{"formula": "FeCoPt2", "sg": "P4/mmm", "case": "(111) surface", "xc": "r2SCAN", "surface energy [J/m²]": 1.96}
{"formula": "AlGaTl2Te4", "sg": "I-42m", "case": "temperature: 300", "xc": "Boltzmann equation in r2SCAN", "mean width of the phonons, as a share of their frequency, at 300 K by the Boltzmann equation in r2SCAN [%]": 21.65}
{"formula": "Sn2Cd2GeTe3SeS", "sg": "P3m1", "xc": "r2SCAN, on the structure from r2SCANh, of the electrons alone, at long wavelengths", "refractive index in r2SCAN": 3.917, "birefringence in r2SCAN": 0.660}
{"formula": "TaTlO3", "sg": "Pm-3m", "xc": "r2SCANh", "calculated least direct gap [eV]": 1.49, "calculated band gap with spin-orbit coupling [eV]": 1.34, "density [g/cm³]": 10.95, "energy above competing phases [meV/atom]": 105}
{"formula": "Sn3P4", "sg": "P-43m", "xc": "DD-RSH-CAM with spin-orbit coupling", "calculated band gap [eV]": 1.50}
{"formula": "TaTiC2", "sg": "I4_1/amd", "xc": "r2SCAN", "formation energy [eV per atom]": -0.91}
{"formula": "Cs2PtIr2Te6", "sg": "P-31m", "xc": "r2SCAN+rVV10", "volume [Å³ per atom]": 33.2}
{"formula": "GeSb2Te4", "sg": "C2/m", "case": "(100) slab", "xc": "r2SCAN+rVV10", "surface energy [J/m²]": 0.31}
{"formula": "Zn2GeSiN4", "sg": "I-4", "xc": "r2SCAN", "volume [Å³ per atom]": 10.8}
{"formula": "gamma-MnS", "sg": "P63mc", "xc": "r2SCAN+rVV10", "magnetic moment [μB per atom]": 0.00}
{"formula": "Ag4Mn3O8", "sg": "R32", "xc": "r2SCAN+U", "largest atomic moment [μB]": 2.69, "magnetisation [T]": 0.58, "lead of parallel spins over the best other order [meV per magnetic atom]": 6}
{"formula": "Os2RuHf3", "sg": "P-3m1", "xc": "phonons alone in PBEsol, at 300 K, with spin-orbit coupling", "phonon-limited resistivity at 300 K, with spin-orbit coupling [μΩ cm]": 4.54, "mean free path of electrons at 300 K, with spin-orbit coupling [nm]": 58.7}
{"formula": "Ca4Ba3Li", "sg": "R-3m", "xc": "r2SCAN", "root-mean-square Fermi velocity [10⁵ m/s]": 2.15, "plasma frequency along a [eV]": 1.73, "plasma frequency along b [eV]": 1.73, "plasma frequency along c [eV]": 1.97}
{"formula": "ScNaS2", "sg": "P-3m1", "case": "temperature: 300, grain: 20", "xc": "Boltzmann equation in PET-MAD, on a structure that the potential relaxed and DFT didn't", "mean lattice thermal conductivity at 300 K by the Boltzmann equation in a learned potential [W/(m K)]": 6.32, "lattice thermal conductivity in its best direction at 300 K by the Boltzmann equation in a learned potential [W/(m K)]": 8.07, "lattice thermal conductivity in its worst direction at 300 K by the Boltzmann equation in a learned potential [W/(m K)]": 2.82, "ratio of the best direction's lattice thermal conductivity to the worst's at 300 K by the Boltzmann equation in a learned potential": 2.87, "mean lattice thermal conductivity with one isotope of each element at 300 K by the Boltzmann equation in a learned potential [W/(m K)]": 6.35, "mean width of the phonons, as a share of their frequency, at 300 K by the Boltzmann equation in a learned potential [%]": 1.60}
{"formula": "ReOsB4", "sg": "Amm2", "xc": "r2SCAN", "volume [Å³ per atom]": 9.0}
{"formula": "sulvanite VCu3S4", "case": "temperature: 300", "xc": "r2SCAN+rVV10", "lattice thermal conductivity in its best direction at 300 K by the Boltzmann equation in r2SCAN [W/(m K)]": 10.75, "mean lattice thermal conductivity with one isotope of each element at 300 K by the Boltzmann equation in r2SCAN [W/(m K)]": 10.86, "share of the heat-carrying phonons' scattering that is by four-phonon collisions at 300 K by the Boltzmann equation in r2SCAN [%]": 14.0, "free path beyond which half of the heat is carried at 300 K by the Boltzmann equation in r2SCAN [nm]": 172.6, "lattice thermal conductivity along a at 300 K by the Boltzmann equation in r2SCAN [W/(m K)]": 10.75, "lattice thermal conductivity along b at 300 K by the Boltzmann equation in r2SCAN [W/(m K)]": 10.75}
{"formula": "V2MgK2O7", "sg": "P-42_1m", "case": "temperature: 300", "xc": "HSE06", "lattice thermal conductivity in its best direction at 300 K by the Boltzmann equation in HSE06 [W/(m K)]": 1.49, "mean lattice thermal conductivity with one isotope of each element at 300 K by the Boltzmann equation in HSE06 [W/(m K)]": 1.19, "share of the heat-carrying phonons' scattering that is by four-phonon collisions at 300 K by the Boltzmann equation in HSE06 [%]": 28.6, "free path beyond which half of the heat is carried at 300 K by the Boltzmann equation in HSE06 [nm]": 2.3, "lattice thermal conductivity along a at 300 K by the Boltzmann equation in HSE06 [W/(m K)]": 1.49, "lattice thermal conductivity along b at 300 K by the Boltzmann equation in HSE06 [W/(m K)]": 1.49}
{"formula": "Mg3Ga3N5", "sg": "P21/c", "case": "(100) surface", "xc": "r2SCAN", "ionization energy [eV]": 3.77}
{"formula": "Nb12HfO29", "sg": "I-4m2", "xc": "r2SCAN", "density [g/cm³]": 5.20, "energy above competing phases [meV/atom]": 67, "cohesive energy [eV/atom]": 6.80, "states at Fermi level [per eV per atom]": 0.31}
{"formula": "BiAl5Ga4Sb6As2", "sg": "P1", "xc": "r2SCAN", "shear modulus [GPa]": 35, "Young's modulus [GPa]": 87}
{"formula": "Be6GeO8", "sg": "P-42m", "xc": "r2SCAN", "volume [Å³ per atom]": 7.8}
{"formula": "InSc2CuS4", "sg": "R3m", "xc": "r2SCAN", "magnetic moment [μB per atom]": 0.00}
{"formula": "NiK2P2", "sg": "Cmcm", "case": "temperature: 300", "xc": "r2SCAN", "lattice thermal conductivity in its best direction at 300 K by the Boltzmann equation in r2SCAN [W/(m K)]": 2.26, "mean lattice thermal conductivity with one isotope of each element at 300 K by the Boltzmann equation in r2SCAN [W/(m K)]": 1.62, "share of the heat-carrying phonons' scattering that is by four-phonon collisions at 300 K by the Boltzmann equation in r2SCAN [%]": 13.1, "free path beyond which half of the heat is carried at 300 K by the Boltzmann equation in r2SCAN [nm]": 11.5, "lattice thermal conductivity along a at 300 K by the Boltzmann equation in r2SCAN [W/(m K)]": 1.45, "lattice thermal conductivity along b at 300 K by the Boltzmann equation in r2SCAN [W/(m K)]": 1.13}
{"formula": "NiV2Se6", "sg": "C2/m", "case": "(40-3) surface, no spin", "xc": "r2SCAN", "surface energy [J/m²]": 0.11}
{"formula": "MoTiHfC3", "sg": "R-3m", "xc": "PBEsol", "magnetic moment [μB per atom]": 0.00}
{"formula": "V6PtHgBa10O24", "sg": "P3m1", "xc": "r2SCAN+U", "magnetic moment [μB per atom]": 0.00}
{"formula": "AuAgSb2Te2", "sg": "Cc", "case": "temperature: 300", "xc": "r2SCAN+rVV10", "lattice thermal conductivity along c at 300 K by the Boltzmann equation in r2SCAN [W/(m K)]": 1.74}
{"formula": "Ca4SbBr5", "sg": "Cmmm", "case": "temperature: 300, bands: hse06, carriers: holes, doping: 19", "xc": "derived from HSE06 and from r2SCAN's bands fitted to HSE06's (with spin-orbit coupling)", "calculated band gap with spin-orbit coupling [eV]": 2.37}
{"formula": "ZnCu2Mg6", "sg": "Immm", "xc": "r2SCAN", "shear modulus [GPa]": 23, "Young's modulus [GPa]": 59}
{"formula": "Li2In3Ge3", "sg": "P-3m1", "xc": "PBEsol", "magnetic moment [μB per atom]": 0.00}
{"formula": "Ba2MgTeO6", "sg": "Fm-3m", "xc": "HSE06", "calculated band gap [eV]": 4.10}
{"formula": "Y3LaPbGe3O13", "sg": "P6_3", "case": "(11-20) slab", "xc": "r2SCAN", "surface energy [J/m²]": 1.18}